Task: estimate the r2SCAN meta-GGA result for Ge8SiC (Imm2).
Answer: cell length a 3.840 Å, lattice parameter b 3.840 Å and length of lattice vector c 27.27 Å

Task: estimate the r2SCAN meta-GGA result for a neutral Y antisite on the Pd site (site 1 of 3) in tetragonal Ga3Pd4Y2Ge (P-4m2) (30-atom cell, from the pure elements).
Answer: formation energy E_f 1.46 eV

Task: estimate the DFT (PBEsol) result for monoclinic BaLi2SiSTeSe2 (Cm).
Answer: ΔHf -1.17 eV/atom

Q: What does r2SCAN meta-GGA give for a Si dopant on an Al site in tetragonal Al4Zn3Ba (P4/mmm) (1 in 16) (remark: doubtful)?
A: The ΔE_sub is 0.39 eV.

Task: estimate the r2SCAN meta-GGA result for a (100) slab of tetragonal CuAu3 (I4/mmm) (5.9 Å film) (remark: doubtful).
Answer: average DOS within approximately ±0.2 eV of the Fermi level 0.328 states/eV per atom

Task: estimate the r2SCAN+rVV10 result for a (10-10) slab of hexagonal Ni2Ti (P63/mmc) (8.1 Å film).
Answer: computed energy gap 0.00 eV

Task: estimate the MACE-MPA-0 (machine-learned potential) result for a neutral vacant Mg site in tetragonal Mg4SrGe3 (P4/mmm) (32-atom cell, from the pure elements).
Answer: formation energy E_f 0.98 eV

Q: What does PET-MAD-S 1.6 (machine-learned potential) give for a (010) slab of monoclinic Si3C2Ge (Cm) (6.2 Å film)?
A: The surface formation energy is 1.52 J m⁻².

Task: estimate the r2SCAN meta-GGA result for a (010) slab of monoclinic In4Sr3Ge2 (C2/m) (6.9 Å film).
Answer: average DOS within approximately ±0.2 eV of the Fermi level 0.434 states/eV per atom

Task: estimate the r2SCAN meta-GGA result for a (11-20) slab of rhombohedral Sn2Ni3Zr2 (R3m) (8.7 Å film).
Answer: surface formation energy 1.69 J m⁻²

Q: What does HSE06 hybrid DFT give for a (001) slab of orthorhombic SnGe3 (Cmcm) (4.2 Å film, hydrogen-capped)?
A: The EA is 2.92 eV.

Q: What does DFT (PBEsol) give for a neutral vacant P site (next to 2 B and 2 Ga) in orthorhombic GaB4P5 (Imm2) (30-atom cell) (remark: doubtful: the moment doesn't fit the electron count, so bands are partly filled on this k-mesh)?
A: The net μ_spin per cell is 0.541 μ_B and the largest single-site spin moment (m_max) is 0.089 μ_B.